First-principles data

With rev-vdW-DF2//r2SCAN+rVV10, we obtain for tricarbonyl(cycloheptatriene)molybdenum adsorbed on a full inhibitor layer of trimethoxy(propyl)silane (bound by Si(nPr)(OMe)3 → SiC5H13O2* + CH2O* + ½ H2; 2.0 per nm²) on bare W(110) (1.48 nm² cell) (remark: not checked against measurements) an adsorption energy of the intact molecule, negative when bound of -0.77 eV.
Calculations on tetrakis(dimethylamido)hafnium adsorbed on a full inhibitor layer of bis(dimethylamino)dimethylsilane (bound by SiMe2(NMe2)2 + H* → SiC4H12N* + C2H7N; 2.0 per nm²) on β-Si$_3$N$_4$(0001) with 6.0 OH/nm² and 6.0 NH/nm² (simulation cell cross-section 1.50 nm²) with HSE06-D3(BJ)//r2SCAN+rVV10 (remark: not checked against measurements; the slab has a lower form) yield an adsorption energy of the intact molecule, negative when bound of -0.67 eV.
Calculations on HfCl4 adsorbed on a full inhibitor layer of (dimethylamino)trimethylsilane (bound by SiMe3(NMe2) + H* → SiC3H9* + C2H7N; 2.5 per nm²) on amorphous Si$_2$N$_2$O surface model with NH$_2$, OH and NH groups at respective areal densities of 1.7, 3.4 and 3.4 nm⁻² (simulation cell cross-section 1.18 nm²) with ωB97M-V//r2SCAN+rVV10 (remark: not checked against measurements; one patch of a glass that a learned potential made; the slab has a lower form) yield an adsorption energy of the intact molecule, negative when bound of -0.79 eV.
With optB88-vdW//r2SCAN+rVV10, we obtain for MoOCl4 adsorbed on clean Ir(111) surface (simulation cell cross-section 1.02 nm²) (remark: not checked against measurements; a lower, reacted state exists; the adsorbed molecule has a nearly broken bond) an adsorption energy of the intact molecule, negative when bound of -2.71 eV.
Calculations on HfCl4 adsorbed on a full inhibitor layer of 1,3-dimethylimidazol-2-ylidene (bound by IMe → C5H7N2* + ½ H2; 3.4 per nm²) on clean Cu(111) surface (simulation cell cross-section 1.48 nm²) with optB88-vdW//r2SCAN+rVV10 (remark: not checked against measurements; the adsorbed precursor has a lower state, perhaps behind a barrier) yield an adsorption energy of the intact molecule, negative when bound of -0.80 eV.
Calculations on MoCl5 adsorbed on a full inhibitor layer of butanoic acid (bound by nPrCOOH + OH* → C4H7O2* + H2O; 3.4 per nm²) on amorphous SiO$_2$ film surface with an areal OH density of 4.1/nm² (simulation cell cross-section 1.45 nm²) with optB88-vdW//r2SCAN+rVV10 (remark: not checked against measurements; one patch of a glass that a learned potential made; the slab has a lower form) yield an adsorption energy of the intact molecule, negative when bound of -1.43 eV.
Calculations on methoxo(methyl)bis(methylcyclopentadienyl)hafnium adsorbed on a full inhibitor layer of acetylacetone (enol) (bound by Hacac + OH* → C5H7O2* + H2O; 3.3 per nm²), less one molecule per cell, on amorphous HfO$_2$ film surface with an areal OH density of 6.7/nm² (simulation cell cross-section 1.19 nm²) with optB88-vdW//r2SCAN+rVV10 (remark: not checked against measurements; one patch of a glass that a learned potential made) yield an adsorption energy of the intact molecule, negative when bound of -1.12 eV.
Calculations on HfCl4 adsorbed on clean Ru(10-10) surface (simulation cell cross-section 0.92 nm²) with r2SCAN+rVV10 (remark: r2SCAN+rVV10's magnetism here may be an artefact) yield an adsorption energy of the intact molecule, negative when bound of -4.35 eV.
With optB88-vdW//r2SCAN+rVV10, we obtain for butanethiol adsorbed on Co(0001) at full monolayer H* coverage on fcc sites (simulation cell cross-section 0.84 nm²) (remark: not checked against measurements) an adsorption energy of the intact molecule, negative when bound of -0.68 eV.
With r2SCAN+rVV10, we obtain for tricarbonyl(trimethylenemethane)ruthenium adsorbed on a full inhibitor layer of 1,2,4-triazole (bound by triazole → C2H2N3* + ½ H2; 5.6 per nm²), less one molecule per cell, on pristine (100) surface of TiN (simulation cell cross-section 1.78 nm²) (remark: not checked against measurements) an adsorption energy of the intact molecule, negative when bound of -0.97 eV.
Calculations on HfCl4 adsorbed on a full inhibitor layer of bis(dimethylamino)dimethylsilane (bound by SiMe2(NMe2)2 + H* → SiC4H12N* + C2H7N; 1.9 per nm²) on disordered RuO2 layer on Ru(0001), with 3.8 OH per nm² (a model of ruthenium's native oxide) (1.57 nm² cell) with optB88-vdW//r2SCAN+rVV10 (remark: not checked against measurements; its electronic state is in doubt; one patch of a glass that a learned potential made) yield an adsorption energy of the intact molecule, negative when bound of -0.68 eV.
Calculations on Mo(CO)6 adsorbed on a full inhibitor layer of bis(dimethylamino)dimethylsilane (bound by SiMe2(NMe2)2 + H* → SiC4H12N* + C2H7N; 1.8 per nm²), less one molecule per cell, on amorphous Al$_2$O$_3$ film surface with an areal OH density of 7.2/nm² (simulation cell cross-section 1.11 nm²) with optB88-vdW//r2SCAN+rVV10 (remark: not checked against measurements; one patch of a glass that a learned potential made; the slab has a lower form) yield an adsorption energy of the intact molecule, negative when bound of -0.93 eV.
With rev-vdW-DF2//r2SCAN+rVV10, we obtain for MoO2Cl2 adsorbed on a full inhibitor layer of butanethiol (bound by BuSH + OH* → C4H9S* + H2O; 3.1 per nm²) on amorphous Ta$_2$O$_5$ film surface with an areal OH density of 4.7/nm² (simulation cell cross-section 1.27 nm²) (remark: not checked against measurements; includes a rearrangement of the surface; one patch of a glass that a learned potential made; the slab has a lower form) an adsorption energy of the intact molecule, negative when bound of -0.74 eV.
Calculations on tetrakis(ethylmethylamido)hafnium adsorbed on clean Pt(111) surface (simulation cell cross-section 1.07 nm²) with r2SCAN+rVV10 (remark: crowded by its periodic images; its electronic state is in doubt) yield an adsorption energy of the intact molecule, negative when bound of -4.21 eV.
Calculations on Mo(CO)6 adsorbed on (2×1) oxygen-covered Mo(110) surface (½ ML in threefold sites) (simulation cell cross-section 1.12 nm²) with RPBE//r2SCAN+rVV10 (remark: not checked against measurements) yield an adsorption energy of the intact molecule, negative when bound of 1.55 eV.
With rev-vdW-DF2//r2SCAN+rVV10, we obtain for (dimethylamino)trimethylsilane adsorbed on monoclinic ZrO$_2$(-111), hydroxylated (4.5 bridging OH per nm²) (simulation cell cross-section 1.33 nm²) (remark: not checked against measurements; includes a rearrangement of the surface) an adsorption energy of the intact molecule, negative when bound of -0.92 eV.
Calculations on bis(ethylcyclopentadienyl)ruthenium adsorbed on a full inhibitor layer of butanethiol (bound by BuSH + OH* → C4H9S* + H2O; 5.6 per nm²), less one molecule per cell, on Cu$_2$O(100) model of the Cu native oxide, with 5.6 bridging OH sites per nm² (simulation cell cross-section 1.43 nm²) with r2SCAN+rVV10 (remark: not checked against measurements) yield an adsorption energy of the intact molecule, negative when bound of -0.71 eV.
With HSE06-D3(BJ)//r2SCAN+rVV10, we obtain for PCl3 adsorbed on Si(100)-2×1:H, with a single H on every dimer atom (simulation cell cross-section 1.18 nm²) (remark: not checked against measurements) an adsorption energy of the intact molecule, negative when bound of -0.47 eV.
With rev-vdW-DF2//r2SCAN+rVV10, we obtain for HfCl4 adsorbed on a full inhibitor layer of butylphosphonic acid (bound by BuPO3H2 + OH* → PC4H10O3* + H2O; 3.4 per nm²) on amorphous MoO$_3$ with an OH density of 4.1 nm⁻², as a model of native Mo oxide (simulation cell cross-section 1.46 nm²) (remark: not checked against measurements; a structure isn't fully relaxed; includes a rearrangement of the surface; one patch of a glass that a learned potential made) an adsorption energy of the intact molecule, negative when bound of -1.04 eV.